First-principles data

Hf1 O2 (space group #29), hydrogen in an interstitial position, charge +1, C1 symmetry, local vibrational mode: the highest of 3, mainly a stretch of O-H by r²SCAN → harmonic frequency shift on replacing the defect's hydrogen with deuterium -973.2 1/cm, ν(H)/ν(D) (harmonic, H → D at the defect) 1.375, ¹⁶O → ¹⁸O isotope shift of the harmonic frequency for an O atom 0.97 Å from the defect H atom -11.1 1/cm
alpha-quartz SiO2 (space group #154), carbon-on-silicon substitution neighboring a magnesium-on-silicon substitution, charge -2, C1 symmetry, local vibrational mode: the 3rd highest of 4, in a phonon gap by r²SCAN (remark: its lab check passed, but had no case like this) → ¹²C→¹³C isotope shift of the harmonic frequency for the defect's C atom -5.6 1/cm
beta-Si3N4, carbon-on-nitrogen substitution neighboring a carbon-on-silicon substitution, charge -1, Cs symmetry, local vibrational mode: the only one found about its light atoms, shared by the defect's C and C by r²SCAN (remark: further local modes may be missing) → ¹²C→¹³C isotope shift of the harmonic frequency with both defect C atoms substituted -56.3 1/cm
bixbyite In2O3 (space group Ia-3), Al on In's site next to C on O's site, charge +2, C1 symmetry, local vibrational mode: the 5th highest of 7, mainly a stretch of O-Al by r²SCAN (remark: its lab check passed, but had no case like this; the structure may be metastable in r2SCAN) → ¹⁶O → ¹⁸O isotope shift of the harmonic frequency for an O atom 1.77 Å from the defect Al atom -29.2 1/cm
Ga1 In1 O4 Zn1 (space group #10), hydrogen in an interstitial position neighboring an oxygen interstitial, Ga and Zn ordered in rows, charge -1, C1 but nearly Cs symmetry, local vibrational mode: the 4th highest of 4 found about its light atoms by r²SCAN (remark: its lab check passed, but had no case like this; the defect has a further local mode, which wasn't calculated) → harmonic ¹⁶O → ¹⁸O isotope shift for the defect O atom -3.4 1/cm
sinoite (Si2N2O), boron-on-silicon substitution neighboring hydrogen in an interstitial position, charge 0, C1 symmetry, local vibrational mode: the 2nd highest of 2, in a phonon gap by r²SCAN (remark: its lab check passed, but had no case like this) → ¹⁶O → ¹⁸O isotope shift of the harmonic frequency for an O atom 0.96 Å from the defect H atom -19.2 1/cm
wurtzite GaN (space group P63mc), S on N's site next to interstitial N, charge 0, Cs symmetry, local vibrational mode: the 2nd highest of 4 by r²SCAN → Δω_harm (¹⁴N → ¹⁵N at the defect N) -21.1 1/cm
Si, carbon in an interstitial position neighboring hydrogen in an interstitial position, charge 0, C1 symmetry, local vibrational mode: the 2nd highest of 7, a bend or wag of H across its bond to C by r²SCAN → ¹²C→¹³C isotope shift of the harmonic frequency for the defect's C atom -3.2 1/cm